r²SCAN+rVV10 gives Na3Zn4InF12 in Pm an E_f of -2.6 eV/atom.
r²SCAN predicts that ScRu4Ga4 in I4mm has an E_f of -0.4 eV/atom.
r²SCAN predicts that PdZr8P4Se8 in R3m has a bulk modulus B0 of 71 GPa.
HSEsol predicts that CaHgO2 in R-3m has a theoretical band gap of 3.7 eV.
r²SCAN predicts that Zn8Ga4TaSb3N16 in P-4 has a theoretical band gap of 1.4 eV.
r²SCAN+rVV10 gives Li3Cd6In3Te4Se8 in P-4 a net magnetization of 0.0 μ_B/atom.
r²SCAN predicts that LiBiO3 in R3c has a net magnetization of 0.0 μ_B/atom.
r²SCAN, against HSE06's band edges predicts that a Si dopant on a P site in GaAl3As2P2 in C2 has an acceptor ionization energy ΔEA from the valence band edge of 0.26 eV, a deepest defect energy level (above the VBM or below the CBM, whichever is closer) of 0.26 eV, a photon energy at the acceptor emission maximum of 1.78 eV and a classical energy barrier to non-radiative capture at the defect of 6.76 eV.
r²SCAN+rVV10 gives MoSeI in F-43m an E_f of -0.6 eV/atom.
r²SCAN gives Y8RhSe7 in Cmmm a G-modulus of 43 GPa and a Young's modulus of elasticity of 108 GPa.
HSE06 gives LuAuO2 in R-3m a theoretical band gap of 3.5 eV.
HSE06 gives Ce7Y2Pt2Pa2O24 in Cm a theoretical Eg (direct) of 2.24 eV.
OFR2 gives NaNiSn in Pnma a net magnetization of 0.0 μ_B/atom.
r²SCAN predicts that In4AlN5 in C2221 has an E_f of -0.4 eV/atom.
r²SCAN+rVV10 gives Mg2Sn2AsP3 in C2 a bulk modulus B0 of 62 GPa.
r²SCAN gives Nd2ScSi2 in P4/mbm an average volume per atom of 24 Å^3/atom.
HSE06 gives PbMg39O40 in P-1 a theoretical band gap of 4.1 eV.
PBEsol gives a neutral Nb vacancy in Na3Mg2NbO6 in C2/m a change in total cell magnetization due to one vacancy of 1 Bohr magnetons.
r²SCAN gives Ca4LaPd15 in P4/mmm an E_f of -0.6 eV/atom.
r²SCAN predicts that Ti2NiPt in Pmmn has an E_f of -0.7 eV/atom.
r²SCAN+rVV10 predicts that Rh2RuS4 in C2/m has a theoretical density of 6.53 g/cm3, a formation energy ΔEcp relative to the most competing phases of 90 meV/atom, a cohesive energy of the solid of 4.94 eV/atom and a Fermi-level density of states of 0.50 per eV per atom.
r²SCAN gives La3ThO6I in Cmcm a net magnetization of 0.0 μ_B/atom.
r²SCAN+rVV10 predicts that Al2O in P-3m1 has an E_f of -1.7 eV/atom.
r²SCAN gives CrAs2 in C2/m (spin-restricted) a theoretical density of 7.40 g/cm3, a cohesive energy of the solid of 3.09 eV/atom and a Fermi-level density of states of 0.337 per eV per atom.
r²SCAN+rVV10 gives BaMn2Bi2 in I4/mmm a bulk modulus B0 of 40 GPa.
r²SCAN0 gives Sr16AuZr7O32 in P-1 a theoretical band gap of 2.2 eV.
HSE06, as a correction to r²SCAN gives a ThHf2O6(10-1) slab in C2/m (against: GaN) a HSE06 ionization potential of 7.68 eV and an electron affinity χ calculated with HSE06 of 1.01 eV.
r²SCAN predicts that FeVW6Se16 in Amm2 (remark: the magnetic order is undecided) has a largest atomic magnetic moment of 2.74 Bohr magnetons, a magnetic polarization J of 0.02 T, an abs(P(EF)) of 100 % and an energy of the lowest non-ferromagnetic order relative to the ferromagnetic state of 0.0 meV per magnetic atom.
r²SCAN+rVV10 predicts that ThOF2 in P-3c1 has an average volume per atom of 13 Å^3/atom.
r²SCAN+rVV10 gives PbTe23S12O84 in P1 a theoretical density of 4.69 g/cm3, a formation energy ΔEcp relative to the most competing phases of 29 meV/atom and a cohesive energy of the solid of 4.03 eV/atom.
r²SCAN predicts that CsBaF3 in Pnma has a net magnetization of 0.0 μ_B/atom.
r²SCAN predicts that ScZrNb18V18C38 in R-3 has an E_f of -0.6 eV/atom.